[r²SCAN] c-boron nitride, C_i, charge +1, 1 unpaired electron: minimum principal value of the onsite force-constant tensor Φii of the carbon atom = 20.1 eV/Å², on-site IFC of C (intermediate axis) = 41.1 eV/Å², on-site spring constant k_max of carbon in the direction of greatest stiffness = 88.3 eV/Å²
[GGA-PBEsol] 2H-aluminum nitride, C_N, charge -1: minimum principal value of the onsite force-constant tensor Φii of the carbon atom = 22.4 eV/Å², on-site IFC of C (intermediate axis) = 25.6 eV/Å², on-site spring constant k_max of carbon in the direction of greatest stiffness = 25.6 eV/Å²
[GGA-PBEsol] zinc blende gallium phosphide, C_Ga, charge -1, C relaxed off the site (remark: from a small supercell, whose images affect the defect strongly): minimum principal value of the onsite force-constant tensor Φii of the carbon atom = 3.3 eV/Å², on-site IFC of C (intermediate axis) = 21.8 eV/Å², on-site spring constant k_max of carbon in the direction of greatest stiffness = 21.8 eV/Å²
[GGA-PBEsol] bixbyite indium oxide, C_O, charge +4, C relaxed off the site, like an interstitial beside a vacancy (remark: rough, as an atom is too loosely held to be harmonic): minimum principal value of the onsite force-constant tensor Φii of the carbon atom = 7.5 eV/Å², on-site IFC of C (intermediate axis) = 45.4 eV/Å², on-site spring constant k_max of carbon in the direction of greatest stiffness = 56.0 eV/Å²